Simulation summary

We ran PET-OMAD-S (machine-learned potential) on Ta9Re2Si16 in C2 (middle pair) and found that its pair interaction energy (negative = attractive) is -0.581 eV. When AlPd11Sn4 in Amm2 (close pair) is calculated with r2SCAN meta-GGA (remark: doubtful), the pair interaction energy (negative = attractive) is 0.608 eV.